Simulation summary

| Crystal | Symmetry | Theory | Remark | E_form [eV per atom] | experimental value |
|---|---|---|---|---|---|
| manganese distannide | I4/mcm | MACE-MPA-0 (machine-learned potential) | - | -0.02 | formation enthalpy -27.4 kJ/mol (tetragonal, 298 K) |
| NaScGe2O6 pyroxene | - | MACE-MPA-0 (machine-learned potential) | - | -2.39 | - |
| VCo4Ni | C2/m | GGA-PBEsol | doubtful | -0.08 | - |
| ordered Ba0.5Sr0.5LaCo2O5 | I4/mmm | r2SCAN+rVV10 | doubtful: the run may have ended in a false, metastable or unconverged electronic or spin state | -2.32 | - |
| In3Sn3GaBi | Pmm2 | GAM | doubtful: it includes the strain energy of another functional's geometry | 0.01 | - |
| Cu9Co2Sb | P-3m1 | GGA-PBEsol | not the ground state | 0.17 | - |
| PbTe2 | Pa-3 | r²SCAN | - | -0.29 | - |
| Sc4Rh2CuZn | R-3m | MACE-MPA-0 (machine-learned potential) | - | -0.66 | - |
| ZnBi2F12 | P-1 | r2SCAN+D3(BJ) | - | -2.11 | - |
| Zr3NbTe8 | R-3m | HSE06+D3(BJ) | doubtful: it includes the strain energy of another functional's geometry | -0.84 | - |
| InAl2C | P63/mmc | r²SCAN | - | -0.05 | - |
| Hf2VN3 | P-3m1 | SevenNet-l3i5 (machine-learned potential) | - | -1.50 | - |
| Nb4GeC2Sb | P-6m2 | r²SCAN | - | -0.56 | - |
| SrZnIn2Sn | I4mm | r²SCAN | - | -0.40 | - |
| ordered CoSn0.5Ge0.5 | P21/c | GGA-PBEsol | - | -0.19 | - |
| HfAgZn | P-62m | BEEF-vdW | doubtful: it includes the strain energy of another functional's geometry | 0.02 | - |